Computed values

Within PBE, orthorhombic NbTaLi2O6(010) (space group Amm2, orthorhombic) (13.3 Å thick) is found to have an ionisation energy of 7.6 eV.

rhombohedral AgNaClBr(11-20) (space group R3m, rhombohedral) (6.1 Å thick) was studied in LDA, where its ionisation energy equals 5.4 eV.